Calculated properties

crystal; symmetry; functional; worst-axis resistivity scaling figure of merit ρ0 × λ [×10⁻¹⁶ Ω m²]
orthorhombic Ca5Ag6In; Immm, no. 71; r²SCAN; 22.1
tetragonal VW5Mo4; P4/mmm, no. 123; r²SCAN; 11.0
Mg4Pt2Au3; C2/m; r²SCAN; 14.7
trigonal Mn2NiSb6; P-31m, no. 162; r²SCAN; 34.0
tetragonal Ti3VC4; I4/mmm, no. 139; r²SCAN; 13.5
monoclinic Pd2Pt8Ge; C2/m, no. 12; r²SCAN; 15.0
orthorhombic Ti6TaIr5; Cmmm, no. 65; r²SCAN; 23.3
tetragonal Ti5MoMn4; P4/mmm, no. 123; r²SCAN; 122